Computed values

CCSD(T)//ωB97X-D3(BJ) run on gas-phase dissociative ionization e⁻ + Nb(NtBu)H → NbH⁺ + NtBu + 2 e⁻ (remark: not checked against measurements; a large triples correction) finished: thermochemical threshold energy at 0 K = 12.74 eV